DFT results

According to r²SCANh, Cr2S2IBr [Pmm2] has an Eg (r2SCANh) of 1.50 eV and an offset of the lowest direct bandgap above the fundamental bandgap with the r2SCANh hybrid functional of 0.07 eV. According to r²SCANh, trigonal W2MoSe4S2 [P3m1] has an Eg (r2SCANh) of 1.22 eV. According to r²SCANh, monoclinic KFeSe2 [C2/c] has an Eg (r2SCANh) of 1.90 eV and an offset of the lowest direct bandgap above the fundamental bandgap with the r2SCANh hybrid functional of 0.16 eV. According to r²SCANh, monoclinic CsCrSnSe4 [Pm] has an Eg (r2SCANh) of 1.23 eV and an offset of the lowest direct bandgap above the fundamental bandgap with the r2SCANh hybrid functional of 0.42 eV.